Calculated properties

Within MACE-MPA-0 (machine-learned potential), CrTi2VC4 in C2/m, No. 12 (remark: without LO-TO splitting) is found to have a highest zone-center phonon frequency of 690 cm-1.